First-principles data

With GLLB-SC, we obtain for N<sub>2</sub>SSe<sub>2</sub>Y<sub>4</sub> (C2/m, monoclinic) a hole mass (harmonic mean over directions) of 0.980 m_e.
With HSE06+D3, we obtain for a 2D form of ordered SnS<sub>1.5</sub>Se<sub>0.5</sub> (C2/m, monoclinic) (1 ML) a calculated band gap of 1.9 eV.
With HSE, we obtain for the Al<sub>5</sub>Co<sub>4</sub>V (110) surface (P4/mmm, tetragonal) (film 4.0 angstroms in thickness) a work function of 4.5 eV.
With MACE-MPA-0 (machine-learned potential), we obtain for GaNi<sub>4</sub>Ta (C2/m, monoclinic) an energy of formation of -0.3 eV per atom.